Computed values

Compound & Space group & System & Functional & Mean outward shift of the defect site's first shell of neighbours [Å] & Largest shift of a host atom [Å] \\
\hline
Al2Zn2MgCa & P-3m1, #164 & neutral point defect V_Mg, 36-site supercell & r²SCAN & -0.089 & 0.320 \\